zinc-blende SiSn (110), H-terminated 6.4 Å slab; GGA-PBE; calculated bandgap 1.4 eV
Ge4 S1 Se3, atomically thin sheet; DFT-LDA; calculated bandgap 0.9 eV
PdSn (Pnma), (010) surface, 7.9 Å film; r²SCAN; electron work function 4.4 eV
cubic Al8 Co3 Fe4 Ni1 (No. 221); r²SCAN; calculated bandgap 0.0 eV
trigonal Hf2 Se1 Te3 (No. 156), bismuth on the tellurium site (site 3 of 3), substituted fraction x = 1/12; rVV10; substitution energy 1.6 eV
trigonal C2 I1 Y3 (No. 164), nitrogen on the carbon site, substituted fraction x = 1/8; r²SCAN; substitution energy -2.5 eV
epsilon-iron monosilicide; GGA-PBEsol; cell volume per atom 11 Å³/atom
monoclinic In4 S1 Se3 (No. 6); HSE06@PBE; calculated lowest direct bandgap 1.147 eV
trigonal Ba1 O9 Sr2 Ti3 (No. 164); MACE-MPA-0 (machine-learned potential); elastic stiffness constant C44 101.4 GPa; ν_H 0.245; polycrystalline longitudinal sound velocity 7.725 km/s; aggregate shear-wave velocity V_S 4.487 km/s; θ_D from the mean sound velocity 637.9 K
Ca2GaSn (Amm2), (010) surface, 4.5 Å film; GGA-PBE; electronic density of states near the Fermi level (within about 0.2 eV) 0.665 states/eV per atom
tetragonal Hg1 Li2 Mg1 (No. 123); GGA-PBE; θ_D from the mean sound velocity 219.8 K
monoclinic O6 Pb2 S1 Se1 (No. 6); HSE06@PBE; calculated bandgap 4.1 eV